When a 2D sheet of TaSnS3Se is calculated with rSCAN, the theoretical energy gap is 0.00 eV.
When Na5LiSe6 [#189] (under an applied pressure of 3 GPa) is calculated with DFT (PBEsol), the theoretical energy gap is 0.00 eV.